Task: estimate the AM05 result for RbKPdBr2Cl2 (space group P2/m).
Answer: mean atomic volume 33.4 A^3/atom

Q: What does PBEsol give for Zr2N (space group R-3m)?
A: The mean atomic volume is 15.9 A^3/atom.

Task: estimate the r2SCAN+SOC result for Ag2HgSiS2Te2 (space group Fmm2).
Answer: mean atomic volume 27.2 A^3/atom

Task: estimate the PBEsol result for In5As2PSO2 (space group Pmm2).
Answer: mean atomic volume 25.6 A^3/atom

Q: What does PBEsol give for ScInCO (space group R-3m)?
A: The mean atomic volume is 13.7 A^3/atom.

Q: What does r2SCAN give for Zr4Pd4Li3Ag (space group Imm2)?
A: The mean atomic volume is 17.4 A^3/atom.

Task: estimate the PBEsol result for PtNi (space group R-3m) (-1% (11-20) biaxial strain).
Answer: mean atomic volume 12.9 A^3/atom

Task: estimate the r2SCAN result for full-Heusler MnCo2Ge (under uniaxial strain of +1.6% in the [111] direction).
Answer: mean atomic volume 11.6 A^3/atom